Simulation summary

1. dhcp Pd, (10$\bar{1}$0) face, film 7.1 angstroms in thickness: PBE work function 5.17 eV; vs measured: Pd (Fm-3m): work function 4.97 eV (after 1000 h outgassing at 900 K, photoelectric)
2. η-AuSn4 (Ccce), (001) surface, 9.8 Å film: r2SCAN+rVV10 work function 4.50 eV
3. HfTaC$_2$ (#166), (11$\bar{2}$0) face, film 4.8 angstroms in thickness: PBE work function 3.83 eV
4. RuPd$_2$NiGe$_2$ (#115), (001) face, film 6.4 angstroms in thickness: PBEsol work function 4.79 eV
5. Ta$_2$NbP$_3$, (10$\bar{1}$0) slab, ~10 Å slab cut parallel to {11-20} of the hexagonal parent structure, with Zr occupying the outermost Ta sites: LDA work function 3.42 eV
6. CaMg$_2$, (10$\bar{1}$0) slab, roughly 11 Å in thickness, outermost Ca sites occupied by Y: PBE work function 3.36 eV
7. IrRh5 (C2/m), (100) surface, 6.6 Å film: PBE work function 5.03 eV
8. MnAu$_2$ (#139), (001) face, film 4.3 angstroms in thickness: r²SCAN work function 4.65 eV